HSE predicts that a neutral Ga monovacancy (V_Ga) in Zr4AuGaN2 (No. 187) (32-atom supercell, referenced to the pure elements) (remark: doubtful: it includes the strain energy of another functional's geometry) has a ΔEf of 3.21 eV. DFT-LDA predicts that neutral antisite Cs on the Rb sublattice (Cs_Rb) (next to 4 As, 2 Cs, 4 Cu and 4 Rb) in CsRb3Cu2As2 (No. 6) (32-atom supercell, referenced to the pure elements) (remark: doubtful: it includes the strain energy of another functional's geometry) has a ΔEf of -0.13 eV. rVV10 gives the neutral Xe interstitial (Xe_i) in HfSnTe4 (No. 36) (36-atom supercell, referenced to the pure elements) a ΔEf of 2.64 eV. HSE gives a neutral Ar interstitial in PbSn5Se6 (C2/m) (36-atom cell, from the pure elements) (remark: doubtful: it includes the strain energy of another functional's geometry) a ΔEf of 2.49 eV. MACE-MPA-0 (machine-learned potential) gives neutral antisite As on the Ga sublattice (As_Ga) (site 2 of 7) in Ga7P2As4Sb (No. 8) (42-atom supercell, referenced to the pure elements) a ΔEf of 1.46 eV. GGA-PBEsol gives neutral antisite Ni on the Mn sublattice (Ni_Mn) in Ac2MnNiO6 (No. 12) (40-atom supercell, referenced to the pure elements) a ΔEf of 3.07 eV. vdW-DF2 predicts that a neutral Si monovacancy (V_Si) (site 3 of 3) in ordered Ge0.4Si0.6 (No. 119) (30-atom host supercell, Ge-rich regime) (remark: doubtful: it includes the strain energy of another functional's geometry) has a ΔEf of 2.29 eV. r2SCAN+D3(BJ)-ATM+SOC gives neutral antisite Al on the Pd sublattice (Al_Pd) (4-fold site) in La2Pd3CuAl4 (No. 115) (30-atom supercell, referenced to the pure elements) (remark: doubtful: it includes the strain energy of another functional's geometry) a ΔEf of 0.81 eV. GGA-PBEsol predicts that a neutral Ti vacancy in Ti2MoCu (Fm-3m) (32-atom cell, from the pure elements) has a ΔEf of 3.12 eV. GGA-PBEsol gives a neutral In monovacancy (V_In) in KInH (No. 166) (24-atom supercell, referenced to the pure elements) a ΔEf of 1.74 eV. r2SCAN+D3(BJ) predicts that a neutral La monovacancy (V_La) in LaSc2Zn (No. 123) (32-atom supercell, referenced to the pure elements) has a ΔEf of 1.85 eV. GGA-PBEsol predicts that a neutral Li-on-Mo antisite in layered LiMoO2 (R-3m) (28-atom cell, from the pure elements) has a ΔEf of -2.60 eV. PBEsol+D3 predicts that the neutral Cu interstitial (Cu_i) in Ge7C (No. 44) (32-atom host supercell, C-rich regime) (remark: doubtful: it includes the strain energy of another functional's geometry) has a ΔEf of 0.68 eV. GGA-PBEsol gives a neutral native Bi interstitial (Bi_i) in CaBi (No. 123) (32-atom host supercell, Bi-rich regime) (remark: doubtful) a ΔEf of 1.62 eV. MS1 gives a neutral H interstitial in Ga6NP2As3 (C2) (36-atom cell, from the pure elements) (remark: doubtful: it includes the strain energy of another functional's geometry) a ΔEf of 0.82 eV. HSE gives neutral antisite Sc on the Pd sublattice (Sc_Pd) in ScPdNiGa (No. 216) (32-atom supercell, referenced to the pure elements) (remark: doubtful: it includes the strain energy of another functional's geometry) a ΔEf of 2.13 eV.